Q: What does r²SCAN+rVV10 give for a surface Ir atom (bonded to 9 Ir, and to N of the adsorbate; 0.1 Å above the adsorbate-free surface's top heavy atom) beside intact adsorbed MeNH2 on clean Ir(111) surface (coverage 0.98 × 10¹⁴ cm⁻²)?
A: The shortest bond length Ir-Ir is 2.72 Å, the longest bond length Ir-Ir is 2.74 Å and the bond length Ir-N (to the adsorbate) is 2.15 Å.